formula  symmetry  case  theory  remark  result
monoclinic Ge2 Sn1 Te3  Cm  -  DFT (r2SCAN)  -  calculated bandgap 0.5 eV
trigonal Cd2 Mg1 O6 Zn3  P3m1  Al_Zn (site 3 of 3), x_Al = 16.7%  DFT (r2SCAN)  doubtful  net spin magnetic moment per cell 0.102 μB; largest on-site spin moment 0.020 μB